Calculated properties

1. NbF5(a) + Si(a) → NbF4(a) + SiF(a) on NbSi2(10-12) (Si-terminated): harmonic transition-state theory on r2SCAN+rVV10//rev-vdW-DF2 (remark: the same calculation in rev-vdW-DF2 missed its lab check on barriers) log10 k_fwd (s⁻¹ per site, unit coverages) at 200 °C 4.2, log10 k_fwd (s⁻¹ per site, unit coverages) at 300 °C 5.7, log10 k_fwd (s⁻¹ per site, unit coverages) at 400 °C 6.8, log10 of the site-normalized backward rate constant in s⁻¹ at unit coverages, 300 °C -3.6
2. cyclo[CH2CH2CH2CHCH]* → cyclo[CH2CH2CHCHCH]* + H* on Al/Ir-terminated IrAl(110): harmonic transition-state theory on RPBE//rev-vdW-DF2 lg(k_fwd/s⁻¹) at 200 °C 4.8, lg(k_fwd/s⁻¹) at 300 °C 6.3, lg(k_fwd/s⁻¹) at 400 °C 7.4, log10 of the site-normalized backward rate constant in s⁻¹ at unit coverages, 300 °C 4.9, common logarithm of the reaction probability per molecule striking the surface from the gas at 300 °C -9.7
3. bond-breaking step HCOOH* → HCOO* + H* on fluorine-precovered molybdenum (110), 10.7 F nm⁻², 1.12 nm² cell: harmonic transition-state theory on optB88-vdW//rev-vdW-DF2 (remark: the same calculation in rev-vdW-DF2 missed its lab check on clean surfaces' barriers; the layer rearranges into a higher form than its reference, and a lower one may exist; the layer has a lower arrangement that the search missed; the barrier may be too high, as the path starts above the reactants' lowest state) lg(k_fwd/s⁻¹) at 200 °C 6.7, lg(k_fwd/s⁻¹) at 300 °C 8.0, lg(k_fwd/s⁻¹) at 400 °C 8.9, log10 of the site-normalized backward rate constant in s⁻¹ at unit coverages, 300 °C -1.1
4. CH4* → CH3* + H* on Hf/N-terminated HfN(100): harmonic transition-state theory on r2SCAN+rVV10//rev-vdW-DF2 (remark: the same calculation in rev-vdW-DF2 missed its lab check on barriers; the program warned about an electronic state) lg(k_fwd/s⁻¹) at 200 °C -0.3, lg(k_fwd/s⁻¹) at 300 °C 1.7, lg(k_fwd/s⁻¹) at 400 °C 3.2, log10 of the site-normalized backward rate constant in s⁻¹ at unit coverages, 300 °C -3.5
5. reaction Al(C2H5)* → Al* + C2H5* on Al-terminated γ-TiAl(110): harmonic transition-state theory on rev-vdW-DF2 (remark: this method missed its lab check on barriers) lg(k_fwd/s⁻¹) at 200 °C 0.3, lg(k_fwd/s⁻¹) at 300 °C 2.4, lg(k_fwd/s⁻¹) at 400 °C 3.9, log10 of the site-normalized backward rate constant in s⁻¹ at unit coverages, 300 °C 11.4
6. CH3CHCH* → CH3CCH* + H* on the Al-terminated Al3Ti(110) surface: harmonic transition-state theory on r2SCAN+rVV10//rev-vdW-DF2 (remark: the same calculation in rev-vdW-DF2 missed its lab check on barriers) lg(k_fwd/s⁻¹) at 200 °C 6.2, lg(k_fwd/s⁻¹) at 300 °C 7.3, lg(k_fwd/s⁻¹) at 400 °C 8.1, log10 of the site-normalized backward rate constant in s⁻¹ at unit coverages, 300 °C 7.0
7. loss of one H atom from adsorbed CH3CH2CH2C to the Co(0001) surface, leaving CH3CH2CHC* and H*: harmonic transition-state theory on r2SCAN+rVV10//rev-vdW-DF2 (remark: the same calculation in rev-vdW-DF2 missed its lab check on barriers) lg(k_fwd/s⁻¹) at 200 °C 8.6, lg(k_fwd/s⁻¹) at 300 °C 9.4, lg(k_fwd/s⁻¹) at 400 °C 9.9, log10 of the site-normalized backward rate constant in s⁻¹ at unit coverages, 300 °C 7.2
8. loss of one H atom from adsorbed CH2CCHC to the Ir(111) surface, leaving CHCCHC* and H*: harmonic transition-state theory on optB88-vdW//rev-vdW-DF2 (remark: the same calculation in rev-vdW-DF2 missed its lab check on barriers) lg(k_fwd/s⁻¹) at 200 °C 2.9, lg(k_fwd/s⁻¹) at 300 °C 4.7, lg(k_fwd/s⁻¹) at 400 °C 6.0, log10 of the site-normalized backward rate constant in s⁻¹ at unit coverages, 300 °C 5.7